Simulation summary

[r2SCAN+rVV10] Ge1 La5 S5 (space group C2/m): V/N = 28.8 Å³ per atom
[r²SCAN] B1 H1 O9 P2 Rb1 Sc1 (space group P-1): E_g (r2SCAN, no SOC) = 5.55 eV
[r2SCAN+rVV10] C11H5N3O4 (space group P-1): electron effective mass at 4° from the c axis = 2.9 m_e, effective mass of electrons (4° from the normal to the a–c plane) = 10 m_e, CB effective mass m_e* at 10° from the a* direction = 26 m_e
[r²SCAN] Fe-Co compound Fe3Co (space group P2/m): bare conduction-electron plasma energy E_p = 6.33 eV, smallest principal value of unscreened ħω_p = 6.17 eV, lowest plasmon frequency = 7.04 eV, localized surface plasmon resonance quality factor −ε_1/ε_2 at 633 nm = 0.13, solar absorptivity of the opaque material = 37 %, daylight transmittance of a 10 nm film = 23 %
[r²SCAN] Sr3BiAlO6 (space group P21/c): oxygen 2p occupation number per atom = 5.2, occupied O 2p band centre relative to the VBM = -2.79 eV
[r²SCAN] Y-Ru-Sn compound YRuSn (space group Pnma): formation energy from the elements = -0.56 eV atom⁻¹
[r²SCAN] Rb3ReH8 (rubidium rhenium hydride) (space group I-42m): rubidium 4p occupation number per atom = 6.0, occupied Rb 4p band centre relative to the VBM = -12.10 eV, rhenium 5d occupation number per atom = 6.3, occupied Re 5d band centre relative to the VBM = -2.71 eV, hydrogen 1s occupation number per atom = 1.3, occupied H 1s band centre relative to the VBM = -3.65 eV
[r²SCAN] Ba3 Na1 Nd3 O20 Si6 (space group Ama2): oxygen 2p occupation number per atom = 5.1, occupied O 2p band centre relative to the VBM = -2.02 eV